DFT results

CuVO3 (space group Cm) was studied in PET-OMAD-S (machine-learned potential), where its volume equals 15.2 Å³/atom.
Within r²SCAN, CsRb3K2As2 (space group P3m1) (at 2 GPa) (remark: without LO-TO splitting) is found to have a top optical phonon of 154 cm-1.
Sr2NaO2Br (space group R-3m) was studied in AM05 (remark: doubtful: it includes the strain energy of another functional's geometry), where its energy of formation equals -2.13 eV/atom.
Ga2BAlN3As (space group Pm) was studied in GGA-PBEsol, where its energy of formation equals -0.57 eV/atom.
B7P2As3Sb2 (space group R3m) was studied in GGA-PBEsol, where its volume equals 14.2 Å³/atom.
Cs2Mg3Zr2S8 (space group P-1) was studied in GGA-PBEsol, where its shear modulus (Hill average) equals 13.63 GPa, its Young's modulus (Hill average) equals 34.47 GPa, its Poisson's ratio (Hill average) equals 0.264, its longitudinal speed of sound in a polycrystal equals 3.651 km/s and its transverse speed of sound in a polycrystal equals 2.067 km/s.
Within SevenNet-0 (machine-learned potential), strontium gallate (space group P2_1/m) is found to have a shear modulus (Hill average) of 57.16 GPa, a Young's modulus (Hill average) of 148.5 GPa, a Poisson's ratio (Hill average) of 0.299, a longitudinal speed of sound in a polycrystal of 6.028 km/s, a transverse speed of sound in a polycrystal of 3.228 km/s and an elastic Debye temperature of 461.4 K.
Within r2SCAN+D3(BJ)-ATM, Cd2ZnSeTe2 (space group I-4m2) is found to have a volume of 30.4 Å³/atom.